Simulation summary

I2 adsorbed on Ni/Si-terminated NiSi(111) by rev-vdW-DF2 (remark: some starts fell apart, so it may be short-lived) -> shortest interfacial I–Si bond, adsorbate I to surface Si 2.78 angstrom, shortest interfacial I–Ni bond, adsorbate I to surface Ni 2.85 angstrom, I–I bond length in the adsorbate 2.95 angstrom
atomic I adsorbed on Si-terminated C54-TiSi2(111) by rev-vdW-DF2 -> shortest interfacial I–Si bond, adsorbate I to surface Si 2.68 angstrom, shortest interfacial I–Ti bond, adsorbate I to surface Ti 3.03 angstrom